Cs6VP4 in P6_3mc by r²SCAN+rVV10 => magnetic moment at the V site -0.22 Bohr magnetons
La2Ni3GaSn4 in P-4m2 by DFT-r2SCAN => lanthanum 5d density of states at the Fermi energy per eV per lanthanum atom 0.54, lanthanum 4f density of states at the Fermi energy per eV per lanthanum atom 0.088, nickel 3d density of states at the Fermi energy per eV per nickel atom 0.44, gallium 4s density of states at the Fermi energy per eV per gallium atom 0.054, gallium 4p density of states at the Fermi energy per eV per gallium atom 0.15, tin 5s density of states at the Fermi energy per eV per tin atom 0.030